First-principles data

Sn2Ni20GeB6 (110) surface (space group Fm-3m), no spin | DFT-r2SCAN | E_surf 2.11 J/m^2